Computed values

Calculations on the (110) surface of Zr4TiIn5 (P4/mmm) (8.7 Å film) with PBEsol yield a surface energy of 1.41 J/m².